{"formula": "amorphous InGaZnO4 quenched at 270 K/ps", "case": "O atom (bonded to 1 In, 1 Ga and 1 Zn; 3.00 Å from the defect) at interstitial H (charge +1; as a hydroxyl; nearest metals In at 2.5 Å, Zn at 2.5 Å, Zn at 2.7 Å, Zn at 2.7 Å and In at 2.7 Å)", "xc": "r2SCAN meta-GGA", "remark": "not checked against measurements; a learned potential made the glass; without the cell's charged background, about 0.2 eV higher per unit of positive charge; with the core hole its sign may differ", "initial-state O 1s core-level shift (CLS) from the mean O binding energy in the defect-free film [eV]": 0.00, "ΔE_B(O 1s, initial state) with respect to the same site in the defect-free cell [eV]": 0.06}